Calculated properties

InNbO4 [P2/c]; r²SCAN; mean distance from Nb to its 6 nearest neighbours: 2.007 Å